Computed values

formula	symmetry	method	density [g/cc]	average nearest-neighbor distance ⟨d_NN⟩ [Å]	unit-cell parameter a [Å]	unit cell dimension b [Å]	lattice parameter c [Å]	∠(a, c) of the conventional cell [deg]
HfMo2TiO8	P2/m	r²SCAN	6.593	2.003	4.677	3.146	9.350	90.20